Computed values

CoRu3 (P6_3/mmc) / DFT (r2SCAN) / bulk modulus: 289 GPa
ordered Mg0.75Cd0.25Te (P-4m2) / r²SCAN+rVV10 / bulk modulus: 40 GPa